[r2SCAN meta-GGA] RuTa2CN2 (Pm, No. 6): mass per unit volume = 12.14 g/cm3, mean NN distance = 2.022 Å, cell length a = 5.032 Å, b lattice parameter = 2.923 Å, lattice parameter c = 5.261 Å, interaxial angle β in the conventional cell = 117.2 °
[HSE06 hybrid DFT] AlGaTa4C2 (P-6m2, No. 187) (remark: doubtful: it includes the strain energy of another functional's geometry): E_form = -0.66 eV/atom
[r2SCAN meta-GGA] CdHgMn2Te4 (P3m1) (remark: not the ground state): theoretical energy gap = 0.47 eV
[EV93] RhLiSe2 (P-3m1, No. 164) (remark: doubtful): mean electronic dielectric constant ε_∞ = 16.54, isotropically averaged refractive index n(λ → ∞) = 4.067
[DFT (PBEsol)] GaCu3Ti2 (P4/mmm, No. 123) (remark: without LO-TO splitting): highest phonon wavenumber at q = 0 (without LO–TO splitting) = 245 cm-1
[DFT (PBEsol)] CdMg2Be3Se6 (C2, No. 5): E_form = -0.83 eV/atom
[rVV10] As3S3O2 (I4/mmm, No. 139) (remark: without LO-TO splitting): highest phonon wavenumber at q = 0 (without LO–TO splitting) = 515 cm-1
[HSE06 hybrid DFT] Ga3InSb2As2 (Pm, No. 6): theoretical energy gap = 0.24 eV
[GFN1-xTB (tight binding)] AlGa4P5 (Imm2, No. 44): average volume per atom = 22.3 A^3/atom
[DFT (PBEsol)] FeCeGe3 (I4mm, No. 107), under uniaxial strain of +2% in the [001] direction: energy difference ΔE with respect to the unstrained lattice = 2.902 meV per atom, stress along the uniaxial loading direction (positive for tension) = 2.842 GPa
[r2SCAN meta-GGA] CaKI2Br (P1, No. 1), +1% isotropic strain within the (001) plane: energy difference ΔE with respect to the unstrained lattice = 0.626 meV per atom, avg. in-plane stress (+ = tension) = 0.238 GPa
[r2SCAN meta-GGA] PtTa (P4/nmm, No. 129) (remark: without LO-TO splitting): highest phonon wavenumber at q = 0 (without LO–TO splitting) = 183 cm-1
[DFT (PBEsol)] Zn3Cd2S3Se2 (Imm2, No. 44): transverse wave speed c_T in a polycrystalline solid = 2.211 km s⁻¹, Debye temperature (elastic) = 261.5 K
[MACE-MPA-0 (machine-learned potential)] Zn2La2I (P-6m2, No. 187): E_form = -0.74 eV/atom
[DFT (PBEsol)] Na2HgGeSSe3 (Cm): bulk modulus = 28 GPa
[r2SCAN meta-GGA] AgCu5 (P4/mmm), +1.5% uniaxial strain along [110]: density of states within about 0.2 eV of the Fermi energy = 0.290 states/eV per atom, energy difference ΔE with respect to the unstrained lattice = 0.871 meV per atom, stress along the uniaxial loading direction (positive for tension) = 1.006 GPa
[HISS] Al4HgAs4S (R3m, No. 160): average volume per atom = 23.1 A^3/atom
[DFT (PBEsol)] MoTiSi2C4 (P3m1, No. 156), external pressure of 4 GPa: average volume per atom = 11.3 A^3/atom
[DFT (PBEsol)] Mn3Mo (Immm): E_form = 0.12 eV/atom
[r2SCAN meta-GGA] GaFe3Sb2 (P6/mmm, No. 191): magnetic moment per atom = 0.00 Bohr magnetons per atom
[r2SCAN meta-GGA] SnCd4GeO8 (C2/m, No. 12), +1.5% (010) biaxial strain, out-of-plane dimension fixed: lowest zone-center optical phonon frequency (negative if imaginary) = 60.26 cm-1
[rSCAN] InRhZrMg (F-43m, No. 216): average volume per atom = 18.6 A^3/atom
[PET-MAD-S 1.6 (machine-learned potential)] PbTi2 (Cmcm, No. 63) (remark: doubtful: it relaxed to a cell whose proportions differ from the given one's by over 8%; without LO-TO splitting): highest phonon wavenumber at q = 0 (without LO–TO splitting) = 248 cm-1
[PET-OMat-S (machine-learned potential)] CuNbTi (P4/nmm, No. 129): lowest zone-center optical phonon frequency (negative if imaginary) = 89.21 cm-1
[r2SCAN+SOC] Pt2Nb (Immm, No. 71), under uniaxial strain of +2% in the [010] direction: density of states within about 0.2 eV of the Fermi energy = 0.525 states/eV per atom, average Fermi velocity = 6.255 10⁵ m/s, energy difference ΔE with respect to the unstrained lattice = 4.341 meV per atom, stress along the uniaxial loading direction (positive for tension) = 4.340 GPa
[evGW0@r2SCAN] InCu2TlCl6 (R-3, No. 148), external pressure of 2 GPa: theoretical energy gap = 3.50 eV
[HSE06 hybrid DFT] Pt3NiTi4Ge4 (P-43m, No. 215) (remark: doubtful: it includes the strain energy of another functional's geometry): ΔH_mix relative to TiPtGe (F-43m) and TiNiGe (F-43m) = 16.75 meV per atom
[RS-DDH] Cd3BeS2Se2 (R3m, No. 160), +1% isotropic strain within the (10-10) plane: theoretical min. direct gap = 1.883 eV
[r2SCAN meta-GGA] ZnMg2SSe2 (Imm2, No. 44): average volume per atom = 23.9 A^3/atom
[r2SCAN meta-GGA] Pt2Rb3KH4 (P-4m2, No. 115): average volume per atom = 26.0 A^3/atom
[rVV10] VSTe (P3m1, No. 156), at the lattice parameters of SnSTe: mean NN distance = 2.598 Å, mean bond length between the V site and its 6 nearest neighbours = 2.675 Å
[r2SCAN meta-GGA] AgSrP (P-6m2, No. 187), at the lattice parameters of SrPdP: theoretical energy gap = 0.00 eV